DFT results

(H3O)Na3(UO2)2(SeO3)4·H2O (P-1) | r2SCAN+rVV10 | effective density of states in the valence band at 300 K: 4.8e+20 cm^-3 | energy separation ΔE to the next valence band: 0.00 eV
Y2W4Al3C3 (C2/c) | DFT-r2SCAN | formation energy: -0.4 eV atom⁻¹
CrIr4Ga3 (P4/mmm) | DFT-r2SCAN | electronic density of states N(E_F) with SO coupling: 0.23 per eV per atom
Sn7Ti3O20 (Cmmm) | r2SCAN shifted to the HSE06 gap | energy at which direct absorption first reaches 1 per micrometre: 4.51 eV | calculated onset–gap separation (E_onset − E_gap): 0.80 eV | energy at which direct absorption first reaches 10 per micrometre: 5.12 eV | α_dir(589 nm): 0.00 per μm | η_max of an ideal 0.5 μm thick solar cell (direct transitions only): 0.0 %